First-principles data

ClF4Fr (C2/c) by r²SCAN -> vib. free energy (50 K) 38 meV per atom, vib. free energy (100 K) 31 meV per atom, vib. free energy (200 K) 7 meV per atom, vib. free energy (298 K) -27 meV per atom, vib. free energy (600 K) -171 meV per atom, vib. free energy (1000 K) -420 meV per atom
orthorhombic AgCl2Cs by r2SCAN+rVV10 -> vib. free energy (50 K) 17 meV per atom, vib. free energy (100 K) 8 meV per atom, vib. free energy (200 K) -24 meV per atom, vib. free energy (298 K) -68 meV per atom, vib. free energy (600 K) -248 meV per atom, vib. free energy (1000 K) -545 meV per atom
MoSeS (P-6m2) by r2SCAN+rVV10 -> vib. free energy (50 K) 46 meV per atom, vib. free energy (100 K) 44 meV per atom, vib. free energy (200 K) 32 meV per atom, vib. free energy (298 K) 11 meV per atom, vib. free energy (600 K) -94 meV per atom, vib. free energy (1000 K) -292 meV per atom
CuScSi (P-62m) by r²SCAN -> vib. free energy (50 K) 41 meV per atom, vib. free energy (100 K) 39 meV per atom, vib. free energy (200 K) 26 meV per atom, vib. free energy (298 K) 3 meV per atom, vib. free energy (600 K) -108 meV per atom, vib. free energy (1000 K) -314 meV per atom
Ge2Ir2La (P4/nmm) by r²SCAN -> vib. free energy (50 K) 26 meV per atom, vib. free energy (100 K) 21 meV per atom, vib. free energy (200 K) -2 meV per atom, vib. free energy (298 K) -35 meV per atom, vib. free energy (600 K) -182 meV per atom, vib. free energy (1000 K) -436 meV per atom
CsF3Fe (C2/c) by r2SCAN+U -> vib. free energy (50 K) 37 meV per atom, vib. free energy (100 K) 33 meV per atom, vib. free energy (200 K) 16 meV per atom, vib. free energy (298 K) -12 meV per atom, vib. free energy (600 K) -138 meV per atom, vib. free energy (1000 K) -363 meV per atom
KO8V3 (P21/m) by r²SCAN -> vib. free energy (50 K) 74 meV per atom, vib. free energy (100 K) 72 meV per atom, vib. free energy (200 K) 62 meV per atom, vib. free energy (298 K) 45 meV per atom, vib. free energy (600 K) -42 meV per atom, vib. free energy (1000 K) -210 meV per atom
HfO6SrTe (P-31c) by r²SCAN -> vib. free energy (50 K) 67 meV per atom, vib. free energy (100 K) 65 meV per atom, vib. free energy (200 K) 55 meV per atom, vib. free energy (298 K) 37 meV per atom, vib. free energy (600 K) -52 meV per atom, vib. free energy (1000 K) -226 meV per atom
FNbO4Zr (P2221) by r²SCAN -> vib. free energy (50 K) 66 meV per atom, vib. free energy (100 K) 64 meV per atom, vib. free energy (200 K) 54 meV per atom, vib. free energy (298 K) 37 meV per atom, vib. free energy (600 K) -53 meV per atom, vib. free energy (1000 K) -227 meV per atom
As4Ba3In2 (C2/c) by r2SCAN+rVV10 -> vib. free energy (50 K) 20 meV per atom, vib. free energy (100 K) 13 meV per atom, vib. free energy (200 K) -15 meV per atom, vib. free energy (298 K) -55 meV per atom, vib. free energy (600 K) -221 meV per atom, vib. free energy (1000 K) -501 meV per atom
AlBaLaO4 (P212121) by r²SCAN -> vib. free energy (50 K) 60 meV per atom, vib. free energy (100 K) 57 meV per atom, vib. free energy (200 K) 45 meV per atom, vib. free energy (298 K) 25 meV per atom, vib. free energy (600 K) -75 meV per atom, vib. free energy (1000 K) -263 meV per atom
Cr3GaTe8V (R3m) by r2SCAN+rVV10 -> vib. free energy (50 K) 24 meV per atom, vib. free energy (100 K) 19 meV per atom, vib. free energy (200 K) -5 meV per atom, vib. free energy (298 K) -41 meV per atom, vib. free energy (600 K) -193 meV per atom, vib. free energy (1000 K) -454 meV per atom
MnP2O6 (C2/c) by r2SCAN+U -> vib. free energy (50 K) 95 meV per atom, vib. free energy (100 K) 93 meV per atom, vib. free energy (200 K) 85 meV per atom, vib. free energy (298 K) 71 meV per atom, vib. free energy (600 K) -4 meV per atom, vib. free energy (1000 K) -153 meV per atom
Cd2P3Cl (C2/c) by r²SCAN -> vib. free energy (50 K) 38 meV per atom, vib. free energy (100 K) 33 meV per atom, vib. free energy (200 K) 13 meV per atom, vib. free energy (298 K) -16 meV per atom, vib. free energy (600 K) -148 meV per atom, vib. free energy (1000 K) -382 meV per atom
BaGe3Mg4 (P4/mmm) by r²SCAN -> vib. free energy (50 K) 32 meV per atom, vib. free energy (100 K) 28 meV per atom, vib. free energy (200 K) 10 meV per atom, vib. free energy (298 K) -19 meV per atom, vib. free energy (600 K) -151 meV per atom, vib. free energy (1000 K) -385 meV per atom
CoFeTa4O12 (Cmmm) by r2SCAN+U -> vib. free energy (50 K) 67 meV per atom, vib. free energy (100 K) 65 meV per atom, vib. free energy (200 K) 55 meV per atom, vib. free energy (298 K) 39 meV per atom, vib. free energy (600 K) -49 meV per atom, vib. free energy (1000 K) -221 meV per atom
Eu(CH3ON)2(HCO2)3 (C2) by r²SCAN -> vib. free energy (50 K) 182 meV per atom, vib. free energy (100 K) 180 meV per atom, vib. free energy (200 K) 171 meV per atom, vib. free energy (298 K) 157 meV per atom, vib. free energy (600 K) 91 meV per atom, vib. free energy (1000 K) -38 meV per atom
BaMnGaF7 (C2/c) by r2SCAN+U -> vib. free energy (50 K) 47 meV per atom, vib. free energy (100 K) 44 meV per atom, vib. free energy (200 K) 30 meV per atom, vib. free energy (298 K) 7 meV per atom, vib. free energy (600 K) -103 meV per atom, vib. free energy (1000 K) -307 meV per atom
SiS2 (Pna21) by r²SCAN -> vib. free energy (50 K) 56 meV per atom, vib. free energy (100 K) 54 meV per atom, vib. free energy (200 K) 42 meV per atom, vib. free energy (298 K) 22 meV per atom, vib. free energy (600 K) -78 meV per atom, vib. free energy (1000 K) -267 meV per atom
B2FeO6Sn2 (C2/m) by r2SCAN+U+rVV10 -> vib. free energy (50 K) 85 meV per atom, vib. free energy (100 K) 83 meV per atom, vib. free energy (200 K) 72 meV per atom, vib. free energy (298 K) 55 meV per atom, vib. free energy (600 K) -32 meV per atom, vib. free energy (1000 K) -198 meV per atom
Al2GeO7Sr2 (P21) by r²SCAN -> vib. free energy (50 K) 74 meV per atom, vib. free energy (100 K) 72 meV per atom, vib. free energy (200 K) 63 meV per atom, vib. free energy (298 K) 47 meV per atom, vib. free energy (600 K) -37 meV per atom, vib. free energy (1000 K) -203 meV per atom
BaLaTe4 (C2/m) by r2SCAN+rVV10 -> vib. free energy (50 K) 15 meV per atom, vib. free energy (100 K) 6 meV per atom, vib. free energy (200 K) -27 meV per atom, vib. free energy (298 K) -72 meV per atom, vib. free energy (600 K) -254 meV per atom, vib. free energy (1000 K) -555 meV per atom
molysite (Cl3Fe) by r2SCAN+U+rVV10 -> vib. free energy (50 K) 34 meV per atom, vib. free energy (100 K) 31 meV per atom, vib. free energy (200 K) 13 meV per atom, vib. free energy (298 K) -15 meV per atom, vib. free energy (600 K) -143 meV per atom, vib. free energy (1000 K) -373 meV per atom
Zn4MnOS4 (Cm) by r²SCAN -> vib. free energy (50 K) 42 meV per atom, vib. free energy (100 K) 38 meV per atom, vib. free energy (200 K) 23 meV per atom, vib. free energy (298 K) -2 meV per atom, vib. free energy (600 K) -120 meV per atom, vib. free energy (1000 K) -334 meV per atom